* zinc telluride ZnTe (F-43m), 30° Shockley partials, 1/6⟨112⟩(111) slip system, line along ⟨110⟩, most stable core structure found, dipole array with a core–core distance of 21 Å: DFT-r2SCAN (remark: not checked against measurements) shortest Zn–Te bond at the Te dislocation core 2.56 Å, length of the most extended zinc–tellurium bond at the tellurium core 2.75 Å